DFT results

crystal & space group & case & functional & remark & net magnetic moment μ [μB/atom] & measured \\
\hline
fcc Co & - & - & GGA-PBE & - & 1.6 & saturation moment per atom = 1.75 μB (fcc, 0 K) \\
Se$_2$V & P$\bar{3}$m1 & isolated sheet, layer count 4 & LDA (VWN) & not the ground state & 0.0 & - \\
CsCl-type FeRh & - & (1 1 0) face, slab thickness = 12.8 Å & GGA-PBE & - & 2.1 & - \\
trirutile CoO$_6$Sb$_2$ & - & (1 0 0) face, slab thickness = 9.3 Å & GGA-PBEsol & - & 0.3 & - \\
Co$_2$MnSi & - & (110)-oriented film, ~8 Å thick, outermost Co replaced by Ni & r²SCAN & - & 1.2 & - \\
FeNi & P2/m & (0 0 1) face, slab thickness = 22.6 Å & GGA-PBE & - & 1.7 & - \\
CoFe & Pm$\bar{3}$m & (1 1 0) face, slab thickness = 5.9 Å & GGA-PBEsol & - & 2.2 & - \\
BiHo & Fm$\bar{3}$m & (0 0 1) face, slab thickness = 6.3 Å & GGA-PBEsol & - & 1.9 & - \\
Ag$_2$Au$_3$Eu & P6/mmm & - & r²SCAN & - & 1.2 & - \\
tetragonal BFe$_2$ & - & - & LDA & - & 1.0 & saturation moment per atom = 1.27 μB (0 K, absolute saturation) \\
CoLa$_2$Ni$_7$Zn$_2$ & P$\bar{6}$m2 & - & GGA-PBE & - & 0.1 & - \\
hexagonal FeGe & - & (10$\bar{1}$0) face, slab thickness = 15.6 Å & LDA & - & 0.6 & - \\